Computed values

| Crystal | Case | Theory | Remark | Result |
|---|---|---|---|---|
| SiO2(101) (α-cristobalite, 4.9 single silanols/nm²) | cell's unreacted O-H bonds (1, held in place) around the step O-H* + MoOCl4 → O-MoOCl3* + HCl, cell area 1.6 nm² | PBEsol Born charges | not checked against measurements; rough, from few k-points | summed infrared intensity of their stretches (before the step, field normal to the surface) 2 km/mol |
| otherwise H-covered Si(110) | cell's unreacted Si-H bonds (9, held in place) around the step Si2H5* → SiH* + SiH4(g) (at two bonded surface atoms (Si-Si2H5 and Si-H)), 1.3 nm² cell | PBEsol Born charges | not checked against measurements; the product may have lower forms; rough, from few k-points | summed infrared intensity of their stretches (after the step, field normal to the surface) 51 km/mol |
| OH-terminated α-Al2O3(0001) with 15.3 bridging OH nm⁻² | cell's unreacted O-H bonds (16, held in place) around the step O-H* + Hf(OMe)4 → O-Hf(OMe)3* + MeOH, cell area 1.4 nm² | PBEsol Born charges | not checked against measurements; the product may have lower forms; rough, from few k-points | summed infrared intensity of their stretches (after the step, field normal to the surface) 99 km/mol |
| otherwise H-covered Ge(110) | cell's unreacted Ge-H bonds (9, held in place) around the step SiH2Cl2(g) → SiHCl2* + H* (at two bonded surface atoms (bare Ge and bare Ge)), 1.4 nm² cell | PBEsol Born charges | not checked against measurements; the product may have lower forms; rough, from few k-points | summed infrared intensity of their stretches (after the step, field normal to the surface) 101 km/mol |
| saturated AlN(10-10) with one Al–NH2 bond per topmost Al and one N–H bond per topmost N | cell's unreacted N-H bonds (12, held in place) around the step N-H* + SiMe3(NMe2) → N-SiMe3* + HNMe2, cell area 0.9 nm² | PBEsol Born charges | not checked against measurements; the product may have lower forms; rough, from few k-points | summed infrared intensity of their stretches (after the step, field normal to the surface) 92 km/mol |
| β-Si3N4(0001) with 6.0 NH2 and 6.0 NH per nm² | cell's unreacted N-H bonds (22, held in place) around the step N-H* + SiMe2(NMe2)2 → N-SiMe2(NMe2)* + HNMe2, 1.5 nm² cell | PBEsol Born charges | not checked against measurements; the product may have lower forms; rough, from few k-points | summed infrared intensity of their stretches (after the step, field normal to the surface) 197 km/mol |